Calculated properties

optB88-vdW run on wadsleyite (magnesium orthosilicate), Fe_{Mg} center (site 2 of 3), 1/16 substitution finished: theoretical gap between filled and empty levels = 0.205 eV
PBEsol run on monoclinic ordered Sn0.3125Ge0.25Si0.4375 [Pm], Al_{Ge} center (site 2 of 4), with 12.5% aluminum finished: theoretical gap between filled and empty levels = 0.000 eV
HISS run on chalcopyrite silver aluminum sulfide, Fe_{Ag} center, 1/8 substitution finished: theoretical gap between filled and empty levels = 2.071 eV, net spin moment of the cell = 3 μB, largest spin moment on one atom = 2.788 μB
ωB97X run on Ruddlesden–Popper Sr3Ti2O7 [I4/mmm], Sb substituting for Ti, 1 in 8 finished: theoretical gap between filled and empty levels = 0.000 eV
PBEsol run on Cu2CdGeSTe3 [Cm] finished: theoretical gap between filled and empty levels = 0.000 eV
PBEsol+D3 run on tetragonal In2AsBi [P-4m2], Sn_{Bi} center, 1/8 substitution finished: theoretical gap between filled and empty levels = 0.000 eV
PBEsol run on tetragonal iron trigallide (FeGa3) [P42/mnm], Be_{Ga} center (2-fold site), 1/24 substitution finished: theoretical gap between filled and empty levels = 0.000 eV
HSE06 run on cubic Mn2CoAl [F-43m], In_{Al} center, 1/8 substitution (remark: doubtful: the moment doesn't fit the electron count, so bands are partly filled on this k-mesh) finished: theoretical gap between filled and empty levels = 0.000 eV, net spin moment of the cell = 64.75 μB, largest spin moment on one atom = 3.757 μB
r²SCAN run on vacancy-ordered double perovskite rubidium hexabromotitanate(IV), Br_{i}⁰ center, 36-atom supercell finished: theoretical gap between filled and empty levels = 0.000 eV
TM run on rhombohedral In5Ga2P6As [R3m], P_{i}⁰ center, 42-atom supercell finished: theoretical gap between filled and empty levels = 0.000 eV
OFR2 run on In3Ga2N5 [R3m], S substituting for N (site 3 of 5), 20% S finished: theoretical gap between filled and empty levels = 0.000 eV
MS-B86bl run on rhombohedral ordered In0.625Al0.375As0.5Sb0.5 [R3m], Te_{Sb} center (site 4 of 4), 1/12 substitution finished: theoretical gap between filled and empty levels = 0.000 eV